DFT results

| compound | case | method | remark | activation energy of the reaction from the adsorbed state, from the local Arrhenius slope at 250 °C [eV] | decadic logarithm of the rate coefficient in s⁻¹ for reaction out of the adsorbed state at 250 °C | log10 kr (reverse reaction, kr in s⁻¹) at 250 °C | kB T² d ln k_des/dT for the gaseous product at 250 °C [eV] | base-10 logarithm of the product desorption rate constant in s⁻¹ at 250 °C | lg of the reactive collision probability at the surface at 250 °C |
|---|---|---|---|---|---|---|---|---|---|
| amorphous SiO2 with 4.1 OH per nm² | reaction C2H2N3* + H2 → triazole + H* at a full inhibitor layer of 1,2,4-triazole (bound by triazole + OH* → C2H2N3* + H2O; 3.4 per nm²), 1.45 nm² cell, gas at 10 Pa | transition-state theory on HSE06-D3(BJ)//r²SCAN+rVV10 | r2SCAN+rVV10 missed its lab check on layers' densities and losses; one patch of a glass that a learned potential made; the slab has a lower form | 1.36 | -2.5 | -0.2 | 0.61 | 10.4 | -15.3 |